Simulation summary

bare (0001) face of cobalt, (cyclopentadienyl)tris(dimethylamido)hafnium adsorbed, lateral cell area: 0.84 nm²
functional: r2SCAN+rVV10
remark: crowded by its periodic images
molecular adsorption energy (negative if bound): -2.06 eV

bare (0001) face of ruthenium, Hf(NO3)4 adsorbed on a full inhibitor layer of butanethiol (bound by BuSH → C4H9S* + ½ H2; 5.7 per nm²), lateral cell area: 1.57 nm²
functional: r2SCAN+rVV10
remark: not checked against measurements; the adsorbed precursor is ionized, so this holds only at about one per cell
molecular adsorption energy (negative if bound): -0.78 eV

amorphous Si2N2O with 1.7 NH2, 3.4 OH and 3.4 NH per nm², HfCl4 adsorbed on a full inhibitor layer of (dimethylamino)trimethylsilane (bound by SiMe3(NMe2) + H* → SiC3H9* + C2H7N; 2.5 per nm²), 1.18 nm² cell
functional: rev-vdW-DF2//r2SCAN+rVV10
remark: not checked against measurements; one patch of a glass that a learned potential made; the slab has a lower form
molecular adsorption energy (negative if bound): -0.27 eV

NH/TiN(111) (1 ML, adsorbed at the next-layer N sites), RuO4 adsorbed, lateral cell area: 0.93 nm²
functional: r2SCAN+rVV10
remark: not checked against measurements; a structure isn't fully relaxed; includes a rearrangement of the surface
molecular adsorption energy (negative if bound): -2.79 eV

a-SiO₂ with an OH site density of 4.1 sites/nm², trichloro(cyclopentadienyl)hafnium adsorbed on a full inhibitor layer of bis(dimethylamino)dimethylsilane (bound by SiMe2(NMe2)2 + H* → SiC4H12N* + C2H7N; 2.1 per nm²), lateral cell area: 1.45 nm²
functional: r2SCAN+rVV10
remark: not checked against measurements; one patch of a glass that a learned potential made; the slab has a lower form
molecular adsorption energy (negative if bound): -0.77 eV

bare Mo(110), trimethylindium adsorbed on a full inhibitor layer of (dimethylamino)trimethylsilane (bound by SiMe3(NMe2) → SiC5H14N* + ½ H2; 2.0 per nm²), 1.54 nm² cell
functional: optB88-vdW//r2SCAN+rVV10
remark: not checked against measurements
molecular adsorption energy (negative if bound): -0.54 eV

bare (110) face of tungsten, (cyclopentadienyl)tris(dimethylamido)hafnium adsorbed on a full inhibitor layer of octylphosphonic acid (bound by OctPO3H2 → PC8H18O3* + ½ H2; 5.4 per nm²), lateral cell area: 1.48 nm²
functional: rev-vdW-DF2//r2SCAN+rVV10
remark: not checked against measurements
molecular adsorption energy (negative if bound): -0.53 eV

a-Al₂O₃ with an OH site density of 7.2 sites/nm², Mo(CO)6 adsorbed on a full inhibitor layer of butylamine (bound by BuNH2 + OH* → C4H10N* + H2O; 3.6 per nm²), less one molecule per cell,, lateral cell area: 1.11 nm²
functional: rev-vdW-DF2//r2SCAN+rVV10
remark: not checked against measurements; one patch of a glass that a learned potential made; the slab has a lower form
molecular adsorption energy (negative if bound): -0.53 eV

a-Si₃N₄ with an areal density of 4.3 per nm² for NH₂ and 4.3 per nm² for NH, hexanethiol adsorbed, lateral cell area: 1.16 nm²
functional: r2SCAN+rVV10
remark: not checked against measurements; one patch of a glass that a learned potential made; the slab has a lower form
molecular adsorption energy (negative if bound): -0.86 eV

a-HfO₂ with an OH site density of 6.7 sites/nm², HfCl4 adsorbed on a full inhibitor layer of trimethoxy(propyl)silane (bound by Si(nPr)(OMe)3 + H* → SiC5H13O2* + CH4O; 2.5 per nm²), lateral cell area: 1.19 nm²
functional: r2SCAN+rVV10
remark: not checked against measurements; includes a rearrangement of the surface; it binds more strongly between the inhibitors; one patch of a glass that a learned potential made
molecular adsorption energy (negative if bound): -1.09 eV

bare (111) face of copper, bis(ethylcyclopentadienyl)ruthenium adsorbed on a full inhibitor layer of benzotriazole (bound by benzotriazole → C6H4N3* + ½ H2; 4.7 per nm²), less one molecule per cell,, lateral cell area: 1.48 nm²
functional: rev-vdW-DF2//r2SCAN+rVV10
remark: not checked against measurements
molecular adsorption energy (negative if bound): -0.54 eV

hydroxylated monoclinic ZrO₂ (1̄11) surface with a bridging OH density of 4.5 nm⁻², bis(ethylcyclopentadienyl)ruthenium adsorbed on a full inhibitor layer of butanethiol (bound by BuSH + OH* → C4H9S* + H2O; 3.0 per nm²), lateral cell area: 1.33 nm²
functional: optB88-vdW//r2SCAN+rVV10
remark: not checked against measurements
molecular adsorption energy (negative if bound): -1.11 eV

disordered RuO2 layer on Ru(0001), with 3.8 OH per nm² (a model of ruthenium's native oxide), tricarbonyl(trimethylenemethane)ruthenium adsorbed on a full inhibitor layer of butanethiol (bound by BuSH + OH* → C4H9S* + H2O; 3.8 per nm²), less one molecule per cell,, 1.57 nm² cell
functional: rev-vdW-DF2//r2SCAN+rVV10
remark: not checked against measurements; its electronic state is in doubt; one patch of a glass that a learned potential made; the reference layer relaxed to a lower form
molecular adsorption energy (negative if bound): -0.50 eV

OH-covered Cu₂O(100) (5.6 bridging OH per nm²), a model for native Cu oxide, aniline adsorbed, lateral cell area: 1.43 nm²
functional: r2SCAN+rVV10
remark: not checked against measurements
molecular adsorption energy (negative if bound): -0.91 eV